DFT results

| Compound | Symmetry | System | Functional | Remark | Resonant phonon-scattering frequency [THz] |
|---|---|---|---|---|---|
| 3C-SiC | F-43m | Gd on Si's site, charge -1 | r2SCAN + T-matrix | not checked against measurements; the defect's scattering is probably a little low; a weak resonance can come from the cell's size | 3.3 |